Computed values

WO(Se2O5)(SeO3) (Cc)
functional: r²SCAN+rVV10
electron effective mass m*: 2.40 m_0

Sr3Ag2Ga4 (C2/m)
functional: DFT-r2SCAN
mean atoms-in-molecules (AIM) charge on Sr: 1.37 e
mean atoms-in-molecules (AIM) charge on Ag: -0.81 e
mean atoms-in-molecules (AIM) charge on Ga: -0.63 e